Calculated properties

Task: estimate the N12 result for O$_{8}$Pb$_{6}$Sn (space group Fm$\bar{3}$m).
Answer: volume 17.9 A^3/atom

Task: estimate the PET-OMat-S (machine-learned potential) result for TaCo (space group R-3m).
Answer: volume 14.7 A^3/atom

Q: What does r2SCAN give for As$_{3}$Cd$_{2}$Hg$_{2}$K (space group R$\bar{3}$m)?
A: The volume is 27.1 A^3/atom.

Q: What does PBEsol give for HT-TiPtGe (space group Pnma)?
A: The volume is 15.3 A^3/atom.